Al₂SeS, Br on the Se site in a sheet, 1 in 9
functional: PBE+D3(BJ)
remark: doubtful
work function: 3.97 eV